* a-InGaZnO (In:Ga:Zn = 2:1:1), In atom (bonded to 6 O; to 5 O without the defect; 3.63 Å from the defect) at an O vacancy holding one H (charge +1; as H on metal; the missing O was bonded to 1 In, 1 Ga and 1 Zn; nearest metals Ga at 1.7 Å, Zn at 2.1 Å, In at 2.1 Å, In at 3.6 Å and In at 3.8 Å): HSE06 on r2SCAN geometries (remark: such values missed their lab check, which had only other elements; a learned potential made the glass) ¹¹⁵In quadrupolar coupling constant C_Q 273 MHz
* a-InGaZnO (In:Ga:Zn = 1:3:2), In atom (neighbours O at 2.09, 2.17, 2.21 and 2.30 Å; H at 1.80 Å; nearest metal Zn at 3.01 Å; 1.8 Å from the defect) at interstitial H (charge -1; as H on metal; nearest metals In at 1.8 Å, Zn at 2.2 Å, Zn at 2.9 Å, Zn at 2.9 Å and Ga at 3.1 Å): HSE06 on r2SCAN geometries (remark: such values missed their lab check, which had only other elements; a learned potential made the glass; usually not the lowest form at this charge; includes a lasting rearrangement of the glass) ¹¹⁵In quadrupolar coupling constant C_Q -333 MHz, quadrupolar asymmetry 0.87
* a-InGaZnO4 (cooling rate 3 K/ps), In atom (bonded to 6 O; 3.99 Å from the defect) at an O vacancy holding one H (charge +1; as H on metal; the missing O was bonded to 2 Ga and 2 Zn; nearest metals Zn at 1.6 Å, Zn at 2.2 Å, Ga at 2.3 Å, Ga at 2.6 Å and Ga at 3.5 Å): HSE06 on r2SCAN geometries (remark: such values missed their lab check, which had only other elements; a learned potential made the glass) ¹¹⁵In quadrupolar coupling constant C_Q 231 MHz
* amorphous In-Ga-Zn oxide (In:Ga:Zn = 2:2:1), In atom (bonded to 6 O; 3.06 Å from the defect) at interstitial H (charge -1; as a hydroxyl; nearest metals Ga at 2.7 Å, In at 2.7 Å, In at 2.8 Å, In at 2.9 Å and In at 3.1 Å): r2SCAN meta-GGA (remark: such values missed their lab check, which had only other elements; a learned potential made the glass; metals trap two of the electrons, and in HSE06 such forms are almost never as stable as charge +1) ¹¹⁵In quadrupolar coupling constant C_Q 215 MHz, quadrupolar asymmetry 0.23
* a-InGaZnO (In:Ga:Zn = 3:1:2), In atom (with a share of the trapped electrons; neighbours O at 2.03, 2.17 and 2.17 Å; nearest metal In at 2.67 Å; 4.28 Å from the defect) at interstitial H (charge -1; as a hydroxyl; nearest metals Zn at 2.5 Å, Ga at 2.6 Å, Zn at 2.6 Å, Zn at 2.6 Å and In at 2.7 Å): r2SCAN meta-GGA (remark: such values missed their lab check, which had only other elements; a learned potential made the glass; it may ionize in a larger cell; metals trap two of the electrons, and in HSE06 such forms are almost never as stable as charge +1; includes a lasting rearrangement of the glass) ¹¹⁵In quadrupolar coupling constant C_Q 419 MHz, quadrupolar asymmetry 0.61
* amorphous In-Ga-Zn oxide (In:Ga:Zn = 5:1:3), In atom (bonded to 5 O at 2.08 to 2.17 Å), defect-free, quenched sample 2: HSE06 on r2SCAN geometries (remark: such values missed their lab check, which had only other elements; a learned potential made the glass; the sign means little, as η is near 1) ¹¹⁵In quadrupolar coupling constant C_Q -227 MHz
* a-InGaZnO (In:Ga:Zn = 3:1:1), In atom (bonded to 5 O and 1 H; to 6 O without the defect; 1.98 Å from the defect) at an O vacancy holding one H (charge +1; as H on metal; the missing O was bonded to 3 In; nearest metals In at 2.0 Å, In at 2.1 Å, In at 2.2 Å, In at 3.2 Å and Ga at 3.6 Å): LAK on r2SCAN geometries (remark: such values missed their lab check, which had only other elements; a learned potential made the glass) ¹¹⁵In quadrupolar coupling constant C_Q 162 MHz
* a-InGaZnO (In:Ga:Zn = 1:1:2), In atom (bonded to 6 O; 3.08 Å from the defect) at an O vacancy holding two H (charge 0; as two H on metals; the missing O was bonded to 1 In and 3 Zn; nearest metals Zn at 1.8 Å, In at 2.1 Å, Zn at 2.1 Å, Zn at 2.6 Å and Zn at 3.5 Å): LAK on r2SCAN geometries (remark: such values missed their lab check, which had only other elements; a learned potential made the glass) ¹¹⁵In quadrupolar coupling constant C_Q -105 MHz
* amorphous In2O3, In atom (bonded to 5 O; 3.99 Å from the defect) at an O vacancy holding one H (charge -1; as H on metal; the missing O was bonded to 3 In; nearest metals In at 1.4 Å, In at 1.9 Å, In at 2.3 Å, In at 3.1 Å and In at 3.8 Å): LAK on r2SCAN geometries (remark: such values missed their lab check, which had only other elements; a learned potential made the glass; metals trap two of the electrons, and in HSE06 such forms are almost never as stable as charge +1) ¹¹⁵In quadrupolar coupling constant C_Q 311 MHz
* amorphous In-Ga-Zn oxide (In:Ga:Zn = 10:1:1), In atom (bonded to 5 O at 2.01 to 2.30 Å), defect-free, quenched sample 3: LAK on r2SCAN geometries (remark: such values missed their lab check, which had only other elements; a learned potential made the glass) ¹¹⁵In quadrupolar coupling constant C_Q -338 MHz
* In-Ga-O in the amorphous phase (In:Ga at. ratio 1:2), In atom (bonded to 5 O at 2.09 to 2.21 Å), no defects, quench #2: LAK on r2SCAN geometries (remark: such values missed their lab check, which had only other elements; a learned potential made the glass) ¹¹⁵In quadrupolar coupling constant C_Q 120 MHz
* In-Ga-O in the amorphous phase (In:Ga at. ratio 3:1), In atom (bonded to 5 O at 2.05 to 2.24 Å), no defects, quench #2: HSE06 on r2SCAN geometries (remark: such values missed their lab check, which had only other elements; a learned potential made the glass) ¹¹⁵In quadrupolar coupling constant C_Q -228 MHz
* In-Ga-O in the amorphous phase (In:Ga at. ratio 1:1), In atom (bonded to 6 O at 2.13 to 2.24 Å), no defects, quench #1: r2SCAN with semicore states (remark: such values missed their lab check, which had only other elements; a learned potential made the glass) ¹¹⁵In quadrupolar coupling constant C_Q -67 MHz
* In-Ga-O in the amorphous phase (In:Ga at. ratio 2:1), In atom (bonded to 4 O; 3.23 Å from the defect) at an O vacancy holding two H (charge +2; as one H on metal and a hydroxyl; the missing O was bonded to 3 In and 1 Ga; nearest metals In at 2.1 Å, Ga at 2.1 Å, In at 2.4 Å, In at 2.6 Å and In at 3.3 Å): HSE06 on r2SCAN geometries (remark: such values missed their lab check, which had only other elements; a learned potential made the glass; the sign means little, as η is near 1) ¹¹⁵In quadrupolar coupling constant C_Q 98 MHz
* amorphous In-Ga-Zn oxide (In:Ga:Zn = 1:1:4), In atom (with a share of the trapped electrons; neighbours O at 2.14 and 2.20 Å; nearest metal Zn at 2.62 Å; 3.81 Å from the defect) at an O vacancy holding one H (charge -1; as H on metal; the missing O was bonded to 1 Ga and 2 Zn; nearest metals Ga at 1.9 Å, Zn at 2.0 Å, Zn at 2.5 Å, Zn at 3.5 Å and Zn at 3.6 Å): HSE06 on r2SCAN geometries (remark: such values missed their lab check, which had only other elements; a learned potential made the glass; metals trap two of the electrons, and in HSE06 such forms are almost never as stable as charge +1; includes a lasting rearrangement of the glass) ¹¹⁵In quadrupolar coupling constant C_Q 479 MHz, quadrupolar asymmetry 0.74
* a-InGaZnO (In:Ga:Zn = 5:1:6), In atom (bonded to 4 O and 1 H; to 4 O without the defect; 2.03 Å from the defect) at an O vacancy holding one H (charge -1; as H on metal; the missing O was bonded to 2 In and 2 Zn; nearest metals Zn at 1.9 Å, In at 2.1 Å, In at 2.1 Å, Zn at 2.5 Å and In at 3.2 Å): r2SCAN meta-GGA (remark: such values missed their lab check, which had only other elements; a learned potential made the glass; it may ionize in a larger cell; metals trap two of the electrons, and in HSE06 such forms are almost never as stable as charge +1) ¹¹⁵In quadrupolar coupling constant C_Q 219 MHz, quadrupolar asymmetry 0.27